Computed values

According to r2SCAN-L, ordered W₀.₅Mo₀.₅Si₂ (P4/nmm, No. 129) has a D(E) averaged from about 0.4 eV below to about 0.4 eV above EF of 0.107 states/eV per atom.